Simulation summary

BiSb3Se3Te3 in R3m, rhombohedral, at a pressure of 3 GPa by rev-vdW-DF2 => volume 28.4 Å³ per atom
Ca2SnTeO6 in C2/m, +0.5% biaxial strain in the (001) plane by GGA-PBE => longest distance from Sn to its first shell of neighbours 2.135 Å, strain normal to the (001) plane -0.446 %